{"compound": "monoclinic ZrO2", "space_group": "P2_1/c, monoclinic", "system": "interstitial Zr, charge -1, spin 1/2, about C1 symmetry, nucleus: Zr with 7 O at 2.14 to 2.31 Å and 1 Zr at 2.67 Å, with the most spin", "method": "HSE06", "remark": "hardly checked against measurements for such a metal; the orbital term is left out, and may be large; the isotropic part lacks core polarization", "axial hyperfine parameter b of ⁹¹Zr (defined by A∥ = a + 2b) [MHz]": -15.1}